{"formula": "NbAcO4", "sg": "I41/a", "case": "(1 0 1) facet", "xc": "r2SCAN meta-GGA", "surface energy γ [J m⁻²]": 1.0}
{"formula": "VS2H", "sg": "P21/m", "case": "(1 0 2) facet", "xc": "r2SCAN meta-GGA", "surface energy γ [J m⁻²]": 0.2}
{"formula": "Ag16TlB15Se32", "sg": "I-4", "case": "(1 0 0) facet", "xc": "r2SCAN meta-GGA", "remark": "perhaps lowered by a distortion", "surface energy γ [J m⁻²]": 0.5}
{"formula": "Co2FeAl", "sg": "Fm-3m", "case": "(210) surface", "xc": "r2SCAN meta-GGA", "surface energy γ [J m⁻²]": 2.8}